- transition state for the gas-phase protolysis reaction Nb(CH3)3Cl2 + HCOOH → Nb(HCOO)(CH3)2Cl2 + CH4, reaction path with spin multiplicity 1: ωB97X-D3(BJ) Nb-C distance (breaking bond) 2.38 Å, Nb-C Mayer bond order (breaking bond) 0.76, H-O distance (breaking bond) 1.16 Å, H-O Mayer bond order (breaking bond) 0.58, Nb-O distance (forming bond) 2.20 Å, Nb-O Mayer bond order (forming bond) 0.41